First-principles data

- a-InGaZnO4, O atom (bonded to 3 In and 1 Zn; 3.04 Å from the defect) at an O vacancy holding two H (charge 0; as two H on metals; the missing O was bonded to 2 In and 1 Zn; nearest metals In at 2.0 Å, In at 2.4 Å, Zn at 3.2 Å, Ga at 3.3 Å and Ga at 3.6 Å): r²SCAN (remark: not checked against measurements; a learned potential made the glass; with the core hole its sign may differ) O 1s BE shift (initial state only) vs. mean O BE of the defect-free film 0.32 eV, ΔE_B(O 1s, initial state) with respect to the same site in the defect-free cell -0.09 eV